Computed values

Within r²SCAN, a neutral N monovacancy (VN) in cubic Be7C2N2 (Fd-3m) (under nitrogen-rich conditions) is found to have an E_form of 5.64 eV.